Calculated properties

DFT (PBEsol) predicts that FeCoB2 (space group P21/m, no. 11) (+1.5% uniaxial strain along [001]) has a net magnetic moment μ of 0.3 Bohr magnetons per atom.